Calculated properties

Crystal & Symmetry & System & Theory & ΔH$_{f}$ [eV per atom] \\
\hline
Sc$_{3}$BO$_{6}$ & #36 & - & HSE06 & -3.4 \\
Sb$_{4}$Te$_{3}$Se$_{3}$ & #8 & - & r²SCAN+rVV10 & -0.2 \\
Sc$_{2}$GeTe & #194 & NM calculation & r²SCAN+rVV10 & -1.2 \\
ZnAg$_{2}$GeTe$_{4}$ & #82 & - & r²SCANh & -0.3 \\
Nb$_{2}$Ra$_{5}$O$_{10}$ & #36 & - & r²SCANh & -3.0 \\
InNaP$_{2}$Se$_{6}$ & #163 & - & r²SCAN & -0.5 \\
Ga$_{2}$BeO$_{4}$ & #148 & - & r²SCAN & -2.3 \\
Hf$_{3}$SiO$_{8}$ & #5 & - & r²SCAN & -3.6 \\
Sn$_{2}$Mo & #139 & - & r²SCAN & 0.2 \\
Mn$_{3}$LaBa$_{2}$O$_{7}$ & #47 & - & r²SCAN & -2.7 \\
Mo$_{2}$Sc$_{5}$C$_{7}$ & #71 & - & r²SCAN & -0.5 \\
Mg2MnGa6 & R-3m & - & r²SCAN & -0.1 \\